r2SCAN+D3(BJ) predicts that rhombohedral BSe (R-3m) (biaxially strained by -0.8% in the (0001) plane) (remark: doubtful: the cell may not be fully relaxed) has a lattice constant c of 21.15 Å and a density of 4.692 g/cm³. r²SCAN gives InMoO4F (C2/m) (+1.5% uniaxial strain along [001]) (remark: doubtful: two programs disagree under PBEsol) a lattice constant c of 8.467 Å. HSE predicts that rhombohedral Cd<sub>3</sub>ZnSeTe<sub>3</sub> (R3m) (biaxially strained by -0.75% in the (10-10) plane) has a lattice constant c of 43.78 Å, a density of 5.638 g/cm³, a mean distance to the nearest neighbour of 2.690 Å, a shortest distance from Cd to its first shell of neighbours of 2.703 Å, a longest distance from Cd to its first shell of neighbours of 2.825 Å and a strain normal to the (10-10) plane of 0.703 %. r²SCAN gives SrNb2Pt2 (I4/mmm) (remark: doubtful) a lattice constant c of 11.71 Å. r²SCAN predicts that beta-Sn (uniaxial [100] strain of +1%) has a lattice constant c of 3.199 Å, a density of 7.129 g/cm³, a mean distance to the nearest neighbour of 3.048 Å, a shortest distance from Sn to its first shell of neighbours of 3.048 Å, a longest distance from Sn to its first shell of neighbours of 3.199 Å and a mean transverse strain of -0.351 %. Measurements on unstrained Sn (A5, I41/amd) find a density of 7.3 g/cm³ (298 K). Measurements on unstrained Sn (tetragonal, I41/amd) find a = 5.83, c = 3.18 Å (298 K). r²SCAN gives hexagonal close-packed Ti (uniaxial [11-20] strain of -1%) a lattice constant c of 4.646 Å, a density of 4.613 g/cm³, a mean distance to the nearest neighbour of 2.865 Å, a shortest distance from Ti to its first shell of neighbours of 2.865 Å, a longest distance from Ti to its first shell of neighbours of 2.937 Å and a mean transverse strain of 0.304 %. Experimentally, unstrained Ti (hcp (A3), P63/mmc) has a = 2.95, c = 4.7 Å. Experimentally, unstrained Ti (hex, P63/mmc) has a density of 4.51 g/cm³. r²SCAN gives K2NiF4-type Sr<sub>2</sub>MnO<sub>4</sub> (biaxially strained by +2.4% in the (100) plane) (remark: not the ground state) a lattice constant c of 12.76 Å, a density of 5.254 g/cm³, a mean distance to the nearest neighbour of 2.115 Å, a shortest distance from Sr to its first shell of neighbours of 2.606 Å, a longest distance from Sr to its first shell of neighbours of 2.704 Å and a strain normal to the (100) plane of -1.151 %. Measurements on unstrained Sr2MnO4 (K2MgF4 type, I4/mmm) find a = 3.79, c = 12.43 Å. r²SCAN gives tetragonal Ti<sub>4</sub>Zn (I4/mmm) (biaxially strained by +1.2% in the (100) plane) a lattice constant c of 20.15 Å, a density of 5.078 g/cm³, a mean distance to the nearest neighbour of 2.825 Å, a shortest distance from Zn to its first shell of neighbours of 2.803 Å, a longest distance from Zn to its first shell of neighbours of 2.918 Å and a strain normal to the (100) plane of -0.948 %. r²SCAN gives GaAl3N4 (R-3m) (+0.75% uniaxial strain along [1-100]) a lattice constant c of 28.30 Å, a density of 5.014 g/cm³, a mean distance to the nearest neighbour of 2.031 Å, a shortest distance from Al to its first shell of neighbours of 2.020 Å, a longest distance from Al to its first shell of neighbours of 2.048 Å and a mean transverse strain of -0.125 %. r²SCAN predicts that tetragonal Cu<sub>2</sub>CdSnTe<sub>4</sub> (I-42m) (uniaxial [100] strain of +0.75%) has a lattice constant c of 12.34 Å, a density of 5.950 g/cm³, a mean distance to the nearest neighbour of 2.646 Å, a shortest distance from Cu to its first shell of neighbours of 2.587 Å, a longest distance from Cu to its first shell of neighbours of 2.588 Å and a mean transverse strain of -0.279 %. In the lab, unstrained Cu2CdSnTe4 (stannite, I-42m) shows a = 6.198, c = 12.256 Å (300 K). In the lab, unstrained Cu2CdSnTe4 (tetragonal, I-42m) shows a density of 6.1318 g/cm³ (calculated from lattice parameters, X-ray diffraction). r²SCAN gives Hg3Zn3S5Se (P3m1) (remark: doubtful: two programs disagree under PBEsol) a lattice constant c of 19.94 Å. r²SCAN predicts that tetragonal Ca<sub>2</sub>SrSn<sub>2</sub>O<sub>7</sub> (I4/mmm) (remark: doubtful: two programs disagree under PBEsol) has a lattice constant c of 19.97 Å. r²SCAN gives BaPd2P2 (I4/mmm) (remark: doubtful: two programs disagree under PBEsol) a lattice constant c of 11.84 Å. r²SCAN predicts that rhombohedral AuCu (R-3m) (remark: doubtful: two programs disagree under PBEsol) has a lattice constant c of 12.60 Å. r²SCAN gives orthorhombic K<sub>2</sub>O (Pnma) (remark: doubtful: two programs disagree under PBEsol) a lattice constant c of 8.117 Å. r²SCAN gives InAl2N3 (P3m1) (+1.5% biaxial strain in the (10-10) plane) a lattice constant c of 16.17 Å, a density of 4.747 g/cm³, a mean distance to the nearest neighbour of 1.933 Å, a shortest distance from In to its first shell of neighbours of 2.088 Å, a longest distance from In to its first shell of neighbours of 2.213 Å and a strain normal to the (10-10) plane of -1.014 %. r²SCAN gives trigonal TaV<sub>2</sub>SiC<sub>4</sub> (P3m1) (biaxially strained by -1% in the (10-10) plane) a lattice constant c of 10.57 Å, a density of 6.416 g/cm³, a mean distance to the nearest neighbour of 1.937 Å, a shortest distance from C to its first shell of neighbours of 1.906 Å, a longest distance from C to its first shell of neighbours of 2.058 Å and a strain normal to the (10-10) plane of 0.823 %. r²SCAN gives tetragonal KAg<sub>2</sub>SbSe<sub>4</sub> (I-42m) (biaxially strained by -1% in the (100) plane) a lattice constant c of 8.923 Å, a density of 4.880 g/cm³, a mean distance to the nearest neighbour of 2.634 Å, a shortest distance from K to its first shell of neighbours of 3.419 Å, a longest distance from K to its first shell of neighbours of 3.419 Å and a strain normal to the (100) plane of 4.008 %. r²SCAN predicts that monoclinic Cs<sub>2</sub>WO<sub>2</sub>S<sub>2</sub> (C2/c) (biaxially strained by -0.75% in the (001) plane) (remark: doubtful: two programs disagree under PBEsol) has a lattice constant c of 10.19 Å. r²SCAN gives orthorhombic CaPd<sub>2</sub>GeAs (Fmm2) a lattice constant c of 10.17 Å, a density of 7.079 g/cm³, a mean distance to the nearest neighbour of 2.630 Å and a mean distance from Ge to its 5 nearest neighbours of 2.485 Å. GGA-PBEsol predicts that rhombohedral Cs<sub>2</sub>H<sub>6</sub>GeO<sub>6</sub> (R-3) (remark: doubtful) has a lattice constant c of 12.49 Å. r²SCAN predicts that scheelite-type BaMoO<sub>4</sub> (I4<sub>1</sub>/a) (uniaxial [100] strain of +0.8%) has a lattice constant c of 12.73 Å, a density of 4.899 g/cm³, a mean distance to the nearest neighbour of 1.934 Å, a shortest distance from Ba to its first shell of neighbours of 2.744 Å, a longest distance from Ba to its first shell of neighbours of 2.796 Å and a mean transverse strain of -0.307 %. As measured, unstrained BaMoO4 (scheelite, I41/a) has a density of 4.975 g/cm³. As measured, unstrained BaMoO4 (tetragonal, I41/a) has a = 5.57, c = 12.786 Å. r²SCAN predicts that Li2CdPbO4 (I-42m) (remark: doubtful) has a lattice constant c of 7.552 Å. r²SCAN predicts that hexagonal TiCoGe (P-62m) (uniaxial [11-20] strain of -1.2%) has a lattice constant c of 3.712 Å, a density of 7.378 g/cm³, a mean distance to the nearest neighbour of 2.444 Å, a shortest distance from Co to its first shell of neighbours of 2.363 Å, a longest distance from Co to its first shell of neighbours of 2.971 Å and a mean transverse strain of 0.364 %. Measurements on unstrained TiCoGe (Fe2P type, P-62m) find a = 6.222, c = 3.728 Å.